Computed values

rev-vdW-DF2 predicts that Al(dmap)Cl2 adsorbed on Al-terminated θ-CuAl2(001) (dmap: 1-dimethylamino-2-propoxide) has a shortest adsorbate-surface Al-Al bond length of 2.73 Å, a closest O(ads)–Al(surf) contact of 1.89 Å, a closest Cl(ads)–Al(surf) contact of 2.35 Å, a maximum C–C bond distance in the adsorbate of 1.53 Å, an Al–O bond length in the adsorbate of 1.91 Å and a C–O bond length in the adsorbate of 1.45 Å. rev-vdW-DF2 predicts that Al(CH3)2 adsorbed on Al/Sc-terminated Al3Sc(111) precovered with 16.4 Al per nm² (1.16 nm² cell) (remark: the surface itself rearranges; the layer rearranges into a lower form than its reference; an adsorbed state may be short-lived) has a shortest adsorbate-surface Al-Al bond length of 2.66 Å, an Al–C bond length in the adsorbate of 1.98 Å and a C–H bond length in the adsorbate of 1.10 Å.